We ran HSE06@PBE on MgZnAs2O7 (C2) (C2 order with 100% unlike pairs) (remark: doubtful: the cell's symmetry or starting geometry may have kept it from a lower structure) and found that its calculated Eg is 4.6 eV.

When Li2Ni3NbO8 (P63mc) (-4.5% biaxial strain in the (0001) plane) is calculated with PBE (remark: doubtful: the average over energy may be far from the value at the Fermi level itself, and can even change the other way), the DOS near EF (about ±0.4 eV) is 0.357 states/eV per atom and the near-EF spin polarization is 81.85 %.

We ran PBE+D3(BJ) on ZnSiPAs (I212121) (remark: doubtful: it includes the strain energy of another functional's geometry) and found that its enthalpy of formation is -0.2 eV atom⁻¹.

We ran HSE06@PBE on monoclinic ordered Rb₀.₅Li₀.₅F (C2/c) and found that its calculated Eg is 8.6 eV.

We ran PBEsol on rhombohedral Au₃Zn₂ (R3̄m) (remark: doubtful) and found that its DOS near EF (about ±0.2 eV) is 0.291 states/eV per atom.

In the lab, unstrained SiO2 (high tridymite (hexagonal), P63/mmc) shows a = 5.04, c = 8.25 Å (high-temperature form). In the lab, unstrained SiO2 (β-tridymite, P63/mmc) shows a density of 2240 kg/m³, or 2.24 g/cm³ (high-temperature form). We ran PBEsol on beta-tridymite silica (uniaxially strained by -2% along [11̄00]) and found that its unit-cell edge length a is 5.189 Å, its unit cell dimension c is 8.607 Å, its mass density is 1.960 g/cc, its mean distance to the closest neighbouring atom is 1.603 Å, its d_min(Si–first shell) is 1.600 Å and its longest Si–X distance (X = first-shell neighbor) is 1.608 Å.

We ran PBEsol on YLuSi2O7 (C2) and found that its me* is 0.49 mₑ.

We ran PBEsol on trigonal Ge₂C (P3̄m1) and found that its DOS near EF (about ±0.2 eV) is 0.211 states/eV per atom.

We ran PBE on triclinic BiSbAs₂O₁₀ (P1̄) (+2% isotropic strain within the (100) plane) and found that its me* is 0.72 mₑ.

When monoclinic Pb₆SSe₂Te₃ (C2) is calculated with PET-OMAD-S (machine-learned potential), the enthalpy of formation is -0.4 eV atom⁻¹.

We ran PBEsol on CoFe (Cmmm) (remark: doubtful) and found that its DOS near EF (about ±0.2 eV) is 0.907 states/eV per atom and its mean Fermi velocity ⟨vF⟩ is 3.456 10⁵ m/s.

When tetragonal Nd₂ZnTiO₆ (P4/mmm) is calculated with PBEsol, the unit-cell edge length a is 3.844 Å, the unit cell dimension c is 7.878 Å, the mass density is 7.099 g/cc, the mean distance to the closest neighbouring atom is 2.057 Å, the d_min(Zn–first shell) is 1.922 Å and the longest Zn–X distance (X = first-shell neighbor) is 2.040 Å.